1. anatase (titanium(IV) oxide), substitutional vanadium impurity at the Ti site, charge 0, spin 1/2, about Cs symmetry, nucleus: V with 6 O at 1.77 to 2.08 Å, part of the defect and with the most spin: r2SCAN on HSE06 geometries local spin population from Voronoi analysis 0.948 electrons
2. Si-N cleavage reaction in silicon nitride wet etching by aqueous HF2⁻ (model cluster SiF3-NHSi(NH2)3), 3 extra explicit H2O, [etchant] = 1 M, associative pathway: PBE0-D3(BJ)/SMD//B3LYP-D4 (remark: this method missed its lab check; another path, with a much lower barrier, may be taken instead; ωB97M-V's Si-N barriers are far below those from measured etch rates) ΔG‡ at 25 °C (maximum rise in G from the reactants or any prior minimum) 38.2 kJ/mol, log10 k (Eyring, per bond, k in s⁻¹, 25 °C, 1 M etchant) 6.1
3. gaseous HfCl4(NCMe), name: (acetonitrile)tetrachlorohafnium: PBE0-D3(BJ)//ωB97X-D3(BJ) (remark: not checked against measurements; the ion may have a lower form) adiabatic electron affinity (AEA) for forming the rearranged anion 1.39 eV
4. the reactant complex of the gas-phase insertion RuF5 + SiCl2 → Ru(SiCl2F)F4, quartet: PW6B95-D3(BJ)//ωB97X-D3(BJ) (remark: not checked against measurements) 298 K enthalpy referenced to the isolated reactants -157.6 kJ/mol
5. an O vacancy near the interface of amorphous La2O3 on amorphous HfO2, 5.7 Å into the amorphous La2O3 from interface 1, at a site bonded to 4 La: hybrid DFT (HSE06) (remark: one site in one model) net magnetic moment (spin only) in charge state -2 0.00 μB, shortest La–La internuclear distance across the vacancy with defect charge q = -2 3.56 angstrom, largest atomic Hirshfeld spin population, on La, charge state -2 -0.10 μB
6. 2H-molybdenum(IV) selenide, Ti interstitial defect: r2SCAN+rVV10 with HSE06 band edges (remark: a lower state may be missing; less sure for a partly filled d or f shell) (2+/+) CTL above the VBM 0.94 eV, (2+/+) CTL below the CBM 0.45 eV
7. N2H4* → 2 NH2* on F-precovered Ir(111) (7.8 F/nm²), periodic surface cell of 1.03 square nanometres: harmonic transition-state theory on RPBE//rev-vdW-DF2 (remark: any barrier to entering the layer is left out) log₁₀ of the reaction probability per gas-surface collision at 300 °C, without blocking by the layer 0.0
8. amorphous In-Ga-Zn oxide (In:Ga:Zn = 2:3:1), O atom (neighbours Ga at 1.85 Å (which has 4 O), Ga at 1.86 Å (4 O), Zn at 2.01 Å (4 O)), defect-free, quenched sample 5, 1 eV broadening, energy scale calibrated to ZnO's measured peak: r2SCAN with half a core hole (remark: not checked against measurements; a learned potential made the glass) cross section at the 1st of 3 maxima in the O K-edge NEXAFS spectrum 1.03 Mb, maximum cross-section σ_max of O K-edge absorption peak 2 of 3 1.18 Mb, maximum cross-section of the 3rd of 3 peaks in the O K-edge absorption spectrum 0.42 Mb
9. near-interface N–H complex (N on the Si site) in Si3N4/Si(001), in the silicon, 4.3 Å away from interface 1: hybrid DFT (HSE06) (remark: one site in one model; a metastable level; this method missed its lab check) +2/+1 trap level above the silicon valence band edge 0.48 eV
10. w-aluminium nitride, substitutional Os impurity at the Al site, charge +3, spin 1, about C3v symmetry, nucleus: Os with 4 N at 1.86 to 1.90 Å, part of the defect and with the most spin: PBEsol on HSE06 geometries local spin population from Voronoi analysis 1.025 electrons
11. V_O–S complex near the a-Al2O3/a-InGaZnO4 interface, 5.1 Å into the a-Al2O3 from interface 1: DFT (r2SCAN) (remark: one site in one model; a metastable level in HSE06; the glass itself may hold the carrier; the same calculation in HSE06 missed its lab check) E_t − E_v (+1/0), a-InGaZnO4 0.49 eV
12. vitreous As2Se3, reaction Se-Se + H2 → Se-H + H-Se of one molecule with one Se-Se bond, at one 2.36 Å bond picked as typical, with the attacked Se bonded to 1 Se and 1 As, and the leaving Se to 1 Se and 1 As at an angle of 97° to the bond, before the molecule comes: r2SCAN+rVV10 (remark: a learned potential made the glass) atoms-in-molecules (AIM) charge on the Se undergoing attack -0.17 e, leaving Se Bader charge -0.19 e
13. fully Cl-covered Si(111) (one terminal Cl per top Si), Xe atom (no bond to the surface) of reacted XeF2 (split into Xe (with no bond to the surface) and 2 × F (on Si)), adsorbed at a surface density of 0.87 × 10¹⁴ per cm²: HSE06 ΔSCF on r2SCAN+rVV10 geometries (remark: not checked against measurements; other products may be lower) shift in Xe 3d5/2 core ionisation energy relative to xenon attached to 2 F in XeF2 gas -4.75 eV
14. zinc blende Si0.5Ge0.5, substitutional Hg impurity at the Si site, an ordered alloy, charge -1, spin 1/2, about Cs symmetry, nucleus: Si with 4 Ge at 2.38 to 2.41 Å, 6.2 Å from the atom with the most spin: hybrid DFT (HSE06) (remark: sensitive to the k-mesh; the isotropic part lacks core polarization) eigenvalue of A(²⁹Si) closest to zero -7.07 MHz, ²⁹Si A-tensor principal component of second-largest magnitude -7.30 MHz, largest-magnitude principal value of the ²⁹Si hyperfine tensor -16.6 MHz
15. vitreous Zn2SiO4, reaction Si-O + NH3 → Si-NH2 + H-O of one molecule with one Si-O bond, avg. over 3 typical bond sites: r2SCAN+rVV10 (remark: barely checked against measurements; a learned potential made the glass; probably about 0.2 eV too low, to judge by coupled cluster on molecules; the search is unsure in glasses with a metal; at some sites the attacked bond doesn't fully break; at some sites a higher saddle may lie on the way) E_TS (vs. free gas + empty glass) 1.96 eV
16. initially unpassivated ruthenium (10-10) surface with fluorine adsorbed to an areal density of 8.7 atoms/nm², removal of one surface atom as RuF5(g), in-plane supercell area: 0.92 nm2: RPBE//r2SCAN+rVV10 (remark: not checked against measurements; an upper bound; its electronic state is in doubt; r2SCAN+rVV10's magnetism here may be an artefact) energy required for removal at the least strongly held site found, any ligands being taken from the surface 5.22 eV
17. MgO (space group Fm-3m), Na on Mg's site, charge 0, spin 1/2, about Cs symmetry, nucleus: O with 5 Mg at 2.02 to 2.12 Å and 1 Na at 2.21 Å, 3.09 Å from the atom with the most spin: r2SCAN on HSE06 geometries (remark: HSE06, which gave the structure, may spread the hole too far; its structure isn't quite that of the measured centre) local spin population from Voronoi analysis 0.049 electrons
18. hydroxylated monoclinic ZrO2(001), with 7.5 bridging OH per nm², Hf atom (in C8H26HfN4; bonded to 4 N, and to 2 O of the surface) of reacted Hf(NMe2)4 (turned into C8H26HfN4 (with H2 from the slab, on O)), coverage 0.93 per nm²: r2SCAN ΔSCF on r2SCAN+rVV10 geometries (remark: not checked against measurements; other products may be lower; less sure for a transition metal in a compound) Hf 4f7/2 core-level binding energy shift relative to hafnium bonded to 4 nitrogen atoms in gas-phase tetrakis(dimethylamido)hafnium 0.66 eV, initial-state contribution to the Hf 4f7/2 core-level shift relative to Hf bonded to 4 N in gaseous Hf(NMe2)4 1.62 eV, ΔE_FS, final-state Hf 4f7/2 shift relative to Hf with 4 N neighbors in free Hf[N(CH3)2]4 -0.96 eV
19. orthorhombic nickel monosilicide (space group No. 62), O_i migration: r2SCAN+rVV10 on rescaled r2SCAN geometries (remark: not checked against measurements) [010] migration barrier ΔE_mig without zero-point vibrational energy (ZPVE) 0.51 eV, activation energy for migration parallel to [010] including r2SCAN zero-point energy 0.48 eV
20. an O vacancy near the interface of GeO2 on Ge(001), 5.1 Å into the amorphous GeO2 from interface 2, total charge 0, reaction: Ge-Ge + H2O → Ge-OH + H-Ge: r2SCAN + harmonic transition-state theory (remark: one path at one site in one model; may include a change elsewhere in the stack; the top is that of the reactants' approach, before the bond breaks; only H's modes are counted, with one too many at the saddle; no tunnelling; not checked against measurements) hydrogen/deuterium rate ratio of the forward reaction at 125 °C 1.1, hydrogen/deuterium rate ratio of the forward reaction at 400 °C 1.0, reverse-rate isotope ratio, H over D, at T = 125 °C 0.5, reverse-rate isotope ratio, H over D, at T = 400 °C 0.7
21. α-cristobalite SiO2(101) slab bearing 4.9 single silanols (≡Si-OH) per square nanometer of surface, band of the O-H stretch of hydrogen-bonded OH bonded to Hf and Si (one mode per cell) at the reacting site before the step O-HfCl3* + HCOOH → O-HfCl2(O2CH)* + HCl (earlier: HfCl4 binds at O-H and loses Cl as HCl), slab model with a cell area of 1.6 nm²: rev-vdW-DF2 (remark: such values missed their lab check in r2SCAN+rVV10) harmonic vibrational wavenumber ν̃ 3392 1/cm
22. the product complex of the gas-phase ligand exchange Rh(acac)(cod) + AlI3 → Rh(cod)I + Al(acac)I2, singlet; acac: acetylacetonate, cod: 1,5-cyclooctadiene: ωB97M-V//ωB97X-D3(BJ) (remark: not checked against measurements) 298 K enthalpy referenced to the isolated reactants -235.3 kJ/mol
23. cubic carbon (space group No. 227), Ge-vacancy complex, charge +1, spin 1/2, about C2h symmetry, nucleus: C with 3 C at 1.51 to 1.52 Å and 1 Ge at 2.04 Å, 2.76 Å from the atom with the most spin, mean of 4 alike: r2SCAN on HSE06 geometries (remark: in a test radical the isotropic part was over 25% off the all-electron value) ¹³C isotropic hyperfine parameter a_iso 27.6 MHz, axial component b of the carbon-13 hyperfine tensor (A∥ = a + 2b) 8.70 MHz
24. non-crystalline In–Ga–Zn oxide with [In]:[Ga]:[Zn] = 5:1:6, O atom (of those within 4 Å) whose 1s level changes most at an O vacancy holding two H (charge 0): LAK ΔSCF on r2SCAN geometries (remark: not checked against measurements; a learned potential made the glass; some sites include a lasting rearrangement of the glass) mean O 1s binding energy of 6 sites minus that of all O atoms in the defect-free film -0.12 eV, O 1s core-level binding energy shift relative to the O average in the defect-free film (minimum over 6 sites) -0.46 eV, ΔBE(O 1s) relative to the O mean in the defect-free film (max of 6 sites) 0.43 eV, O 1s binding energy shift scatter (1σ, 6 sites) 0.33 eV
25. amorphous ternary oxide containing indium and zinc in a mole ratio of 5 to 1, In atom (bonded to 6 O; 2.52 Å from the defect) at interstitial H (charge -1; as a hydroxyl; nearest metals Zn at 2.4 Å, Zn at 2.4 Å, Zn at 2.5 Å, In at 2.5 Å and In at 3.1 Å): LAK on r2SCAN geometries (remark: such values missed their lab check, which had only other elements; a learned potential made the glass; metals trap two of the electrons, and in HSE06 such forms are almost never as stable as charge +1; includes a lasting rearrangement of the glass) nuclear quadrupole interaction constant C_Q(¹¹⁵In) -150 MHz
26. α-Al2O3 (0001) (hydroxylated, bridging OH: 15.3 nm⁻²), Sb atom (in C4H10O2Sb; bonded to 2 O, and to O of the surface) of the adsorbed product of the step O-H* + Sb(OEt)3 → O-Sb(OEt)2* + EtOH, adsorbed at a surface density of 0.73 × 10¹⁴ per cm²: PBEsol ΔSCF on r2SCAN+rVV10 geometries (remark: its lab check passed, but had no case like this; its calibration, in a metal, may not carry over; the product may have lower forms; less sure, as electrons probably drifted into a level that the hole pulls down) Sb 3d5/2 binding energy (referenced to the vacuum level of the adsorbate-free surface, calibrated to one measured line) 534.20 eV
27. hexagonal La2O3 (space group P-3m1), Al on La's site next to Ge on La's site, charge -3, atom: Ge with 2 O at 1.96 to 2.09 Å and 1 La at 3.24 Å, part of the defect: DFT (r2SCAN) QTAIM atomic charge of Ge in the ground state 0.20 e
28. hexagonal tungsten monocarbide (space group No. 187), Ge impurity, rich limits from the elemental reference phases or the onset of spontaneous vacancy formation, neglecting secondary compound phases: DFT (r2SCAN) (remark: not checked against measurements) equilibrium E_a for interstitial diffusion from the ground-state site, W-rich 6.29 eV, equilibrium E_a for interstitial diffusion from the ground-state site, C-rich 5.83 eV
29. NH2 adsorbed on GaN(10-10), with one NH2 on each top Ga and one H on each top N, undissociated, 1.01 molecules/nm²: r2SCAN+rVV10 shortest H···N hydrogen-bond distance (surface N-H donor) 2.12 angstrom, largest change in d(N–H) from the free to the adsorbed molecule -0.003 angstrom
30. hexagonal tantalum aluminum carbide Ta2AlC (space group No. 194), N at a vacancy trap on the Ta sublattice, N with 3 Al and 1 Ta neighbors, including Ta vacancy formation, chemical potentials from gaseous N2 for N and the pure element for Ta: DFT (r2SCAN) (remark: not checked against measurements; a site further from the vacancy may bind it more) E_sol (no ZPE) 2.42 eV, ZPE-corrected solution energy 2.45 eV
31. reaction of the F⁻ anion with Si(OH)2F–OSiH3 (model compound for SiO2) that cleaves the Si–O linkage in water, no added explicit waters, c(etchant) = 1 mol dm⁻³, via an associative pathway: ωB97M-V/SMD//B3LYP-D4 (remark: this method missed its lab check; with so few waters the barrier may be far off) gas-phase electronic energy term in the Gibbs free energy barrier ΔG‡ at 25 °C 28.9 kJ/mol, ΔΔG‡_solv (continuum model, 25 °C) 48.2 kJ/mol, ΔZPVE term in ΔG‡ (25 °C) -5.3 kJ/mol, thermal enthalpy contribution to ΔG‡ at 25 °C -0.3 kJ/mol, -TΔS term in the Gibbs free energy barrier at 25 °C -1.0 kJ/mol
32. gas-phase exchange SiH(N(CH3)2)3 + Si2H6 = SiH2(N(CH3)2)2 + CH3N(CH3)SiH2SiH3: transition-state theory with Eckart tunneling on PBE0-D3(BJ)//ωB97X-D3(BJ) (remark: not checked against measurements) log10 k at 100 °C (high-pressure limit, k in cm³ molecule⁻¹ s⁻¹) -28.1, log10 k at 200 °C (high-pressure limit, k in cm³ molecule⁻¹ s⁻¹) -25.5, log10 k at 300 °C (high-pressure limit, k in cm³ molecule⁻¹ s⁻¹) -23.7, log10 k at 400 °C (high-pressure limit, k in cm³ molecule⁻¹ s⁻¹) -22.5